We ran r²SCAN on orthorhombic rhodium(IV) fluoride (RhF4) (space group No. 43) and found that its magnetic ordering (Curie) temperature is 13 K, its MFA critical temperature Tc is 18 K, its θCW is 18 K, its bandwidth of the spin-wave dispersion is 17 meV, its spin wave stiffness D is 23 meV Å² and its exchange stiffness constant Aex is 0.14 pJ/m.
When rhombohedral KNi(CO3)2 (space group No. 148) is calculated with r²SCAN, the magnetic ordering (Curie) temperature is 43 K, the MFA critical temperature Tc is 74 K, the θCW is 74 K and the bandwidth of the spin-wave dispersion is 52 meV.